{"compound": "tetragonal strontium bismuth oxide Sr4Bi2O (100)", "space_group": "I4mm, no. 107", "system": "5.0 Å film", "method": "r²SCAN", "E_surf [J/m^2]": 0.60}
{"compound": "tetragonal intermetallic HfRhPtIn (100)", "space_group": "I-4m2, no. 119", "system": "8.4 Å film", "method": "r²SCAN", "E_surf [J/m^2]": 1.73}
{"compound": "α-Li2IrO3", "space_group": "C2/m", "system": "(010) surface, 4.2 Å film", "method": "LDA", "remark": "doubtful: it includes the strain energy of another functional's geometry", "E_surf [J/m^2]": 2.99}
{"compound": "Co4PtNi8", "space_group": "C2/m", "system": "(100) surface, 3.9 Å film", "method": "HSE12s", "remark": "doubtful: it includes the strain energy of another functional's geometry", "E_surf [J/m^2]": 1.25}